Calculated properties

crystal, symmetry, functional, result
ordered WS₀.₅Te₁.₅, P3m1, rev-vdW-DF2, mean atomic volume 23.3 Å^3/atom
TiSi₂O₆, C222, mBJ, computed energy band gap 5.21 eV